Computed values

hydroxylated α-cristobalite SiO₂(101) (single silanols, 4.9 OH/nm²), O atom (in a molecule with no bond to the surface; bonded to H and O; accepting an H bond from O) of intact adsorbed H2O2, surface coverage 0.61 nm⁻² by r²SCAN ΔSCF on r²SCAN+rVV10 geometries (remark: its lab check passed, but had no case like this; less sure, as electrons probably drifted into a level that the hole pulls down) → core-level O 1s binding energy (from the vacuum level of the adsorbate-free surface, calibrated to one measured line) 540.87 eV, core-level O 1s binding-energy shift (relative to the substrate's own line) 2.90 eV, final-state (screening) part of the O 1s shift (relative to the substrate's own line) 0.54 eV
non-crystalline HfO₂ carrying 6.7 OH per nm² of surface, surface O atom (bonded to H and Hf, and to Zr of the adsorbate; donating an H bond to O; level with the adsorbate-free surface's top heavy atom) beside intact adsorbed ZrCp(NMe2)3, surface coverage 0.84 nm⁻² by r²SCAN ΔSCF on r²SCAN+rVV10 geometries (remark: its lab check passed, but had no case like this; one small patch, and a learned potential made the glass; a bond of the surface opens) → core-level O 1s binding energy (from the vacuum level of the adsorbate-free surface, calibrated to one measured line) 535.33 eV, core-level O 1s binding-energy shift (relative to the substrate's own line) 0.98 eV, initial-state part of the O 1s shift (relative to the substrate's own line) 0.34 eV, final-state (screening) part of the O 1s shift (relative to the substrate's own line) 0.64 eV